{"formula": "trigonal Ba3P6O6N8", "sg": "P-3", "case": "(11-21)-oriented surface, top layer N, then P, from the bulk band edges", "xc": "hybrid DFT (HSE06)", "CBM depth below vacuum [eV]": 0.6}
{"formula": "rhombohedral MgHfO3", "sg": "R-3", "case": "(01-12)-oriented surface, top layer 2 O, then MgHf, from the bulk band edges", "xc": "DFT (r2SCAN)", "CBM depth below vacuum [eV]": 0.8}
{"formula": "monoclinic TbCuS2", "sg": "P21/c", "case": "(1 0 2)-oriented surface, top layer Cu, then Tb, from the bulk band edges", "xc": "DFT (r2SCAN)", "remark": "4f levels left out", "CBM depth below vacuum [eV]": 3.3}
{"formula": "LiHSeO3", "sg": "P212121", "case": "(001) surface, ending in O over Li, from the bulk band edges", "xc": "hybrid DFT (HSE06)", "CBM depth below vacuum [eV]": 1.7}
{"formula": "orthorhombic Gd2ZrO5", "sg": "Cmcm", "case": "(1 0 0)-oriented surface, top layer Gd2ZrO5, then Gd2ZrO5, from the bulk band edges", "xc": "hybrid DFT (HSE06)", "CBM depth below vacuum [eV]": 0.8}
{"formula": "monoclinic SrCa(O2)2", "sg": "C2/m", "case": "(2 0 -1)-oriented surface, top layer O, then Sr, from the bulk band edges", "xc": "hybrid DFT (HSE06)", "CBM depth below vacuum [eV]": 0.5}
{"formula": "olivine-type CaYGaO4", "case": "(3 0 1)-oriented surface, top layer O, then O and Ga, from the bulk band edges", "xc": "hybrid DFT (HSE06)", "CBM depth below vacuum [eV]": 2.0}
{"formula": "anti-Ruddlesden-Popper Ca4P2O", "case": "(0 0 1)-oriented surface, top layer Ca, then P, from the bulk band edges", "xc": "hybrid DFT (HSE06)", "CBM depth below vacuum [eV]": 1.8}
{"formula": "tetragonal Ba3TiS5", "sg": "I4/mcm", "case": "(1 1 0)-oriented surface, top layer Ba, then 2 S, from the bulk band edges", "xc": "r2SCAN+rVV10", "CBM depth below vacuum [eV]": 2.8}
{"formula": "C10H8CoN6O4S2", "sg": "P-1", "case": "(011) surface, ending in half a plane of S over half a plane of CN, half a plane of Co, half a plane of CN, half a plane of S and HO, from the bulk band edges", "xc": "r2SCAN+rVV10", "CBM depth below vacuum [eV]": 4.5}
{"formula": "monoclinic InSb3S6", "sg": "P21/m", "case": "(1 0 0)-oriented surface, top layer Sb, then S, from the bulk band edges", "xc": "r2SCAN+rVV10", "CBM depth below vacuum [eV]": 3.8}
{"formula": "FeRh2S4", "sg": "Fd-3m", "case": "(111) surface, ending in half a plane of Rh over S, from the bulk band edges", "xc": "DFT (r2SCAN)", "CBM depth below vacuum [eV]": 5.5}
{"formula": "tetragonal BaPr2ZnO5", "sg": "I4/mcm", "case": "(1 0 2)-oriented surface, top layer Pr, then O, from the bulk band edges", "xc": "DFT (r2SCAN)", "remark": "4f levels left out", "CBM depth below vacuum [eV]": 0.8}
{"formula": "tetragonal Ag2HgSiTe4", "sg": "I-42m", "case": "(1 1 2)-oriented surface, top layer Te, then Ag2HgSi, from the bulk band edges", "xc": "r2SCAN+rVV10", "CBM depth below vacuum [eV]": 5.5}
{"formula": "orthorhombic Sr2SnS4", "sg": "Ama2", "case": "(1 1 0)-oriented surface, top layer S, then 3 S, from the bulk band edges", "xc": "r2SCAN+rVV10", "CBM depth below vacuum [eV]": 3.7}
{"formula": "tetragonal Cs2SrV4O12", "sg": "P4/mmm", "case": "(1 0 0)-oriented surface, top layer a half layer of CsSr, then 4 O, from the bulk band edges", "xc": "DFT (r2SCAN)", "CBM depth below vacuum [eV]": 1.8}
{"formula": "orthorhombic BPS4", "sg": "I222", "case": "(0 1 1)-oriented surface, top layer S, then S and BP, from the bulk band edges", "xc": "hybrid DFT (HSE06)", "CBM depth below vacuum [eV]": 3.5}
{"formula": "Ag3CuIn4Te8", "sg": "P-4", "case": "(101) surface, ending in Ag over Ag and 2 Te, from the bulk band edges", "xc": "hybrid DFT (HSE06)", "CBM depth below vacuum [eV]": 4.4}
{"formula": "HgO", "sg": "P3221", "case": "(11-20) surface, ending in HgO2 over 2 Hg, from the bulk band edges", "xc": "hybrid DFT (HSE06)", "CBM depth below vacuum [eV]": 4.6}
{"formula": "monoclinic MoO3", "sg": "Pc", "case": "(1 0 -1)-oriented surface, top layer a half layer of O, then 2 O and Mo2O, from the bulk band edges", "measured": "MoO3 (Pnma): electron affinity 6.4 eV", "xc": "DFT (r2SCAN)", "CBM depth below vacuum [eV]": 6.5}
{"formula": "TeSe2", "sg": "C2/m", "case": "(111) surface, ending in half a plane of TeSe2 over TeSe2, from the bulk band edges", "xc": "r2SCAN+rVV10", "CBM depth below vacuum [eV]": 4.2}
{"formula": "hexagonal Ca2CuZn2P3", "sg": "P63/mmc", "case": "(11-20)-oriented surface, top layer Ca2CuZn2P3, then Ca2CuZn2P3, from the bulk band edges", "xc": "hybrid DFT (HSE06)", "CBM depth below vacuum [eV]": 2.9}
{"formula": "cubic LaGaO3", "sg": "Pm-3m", "case": "(2 2 1)-oriented surface, top layer a half layer of GaO2, then LaO, from the bulk band edges", "xc": "DFT (r2SCAN)", "CBM depth below vacuum [eV]": 1.9}
{"formula": "cubic Li2AgSb", "sg": "F-43m", "case": "(3 3 1)-oriented surface, top layer a half layer of Li, then Li and Sb, from the bulk band edges", "xc": "DFT (r2SCAN)", "CBM depth below vacuum [eV]": 2.6}